DFT results

[r2SCAN meta-GGA] TlPbZrTaO6 (R3m), (01-15) surface: surface energy = 0.85 J/m2
[r2SCAN meta-GGA] hexagonal YGaO3 (#185), (10-10) slab: surface energy = 1.10 J/m2